First-principles data

low-density a-InGaZnO<sub>4</sub> model with ρ = 5.24 g·cm⁻³, O atom (bonded to 2 In and 2 Zn at 1.99 to 2.19 Å), defect-free, quenched sample 6 by DFT (r2SCAN) (remark: such values missed their lab check; a learned potential made the glass) -> quadrupole coupling C_Q of ¹⁷O -1.45 MHz, field-gradient asymmetry η 0.51